DFT results

Task: estimate the B3LYP-D4/C-PCM result for the first transition state in the aqueous cleavage of the Sn-O bond of Sn(OH)3-OZn(OH)(H2O)2 (a cluster model of an oxide of In, Ga, Zn or Sn, such as IGZO or ITO) by oxalic acid (3 further explicit waters, etchant at 1 mol/L, a path on which the metal first binds the new group; at this point: Sn-O forms).
Answer: distance between the central Sn and the leaving O 2.053 Å, imag. freq. (abs. value) 53 cm^-1, length of the partially formed Sn-O bond 2.923 Å and attack angle relative to the bond to the leaving group 76 deg